First-principles data

rock-salt PbTe in Fm-3m, +0.75% biaxial strain in the (001) plane by DFT (PBEsol) -> computed band gap 0.68 eV; vs experiment: unstrained PbTe (Fm-3m): band gap = 0.32 eV (298 K)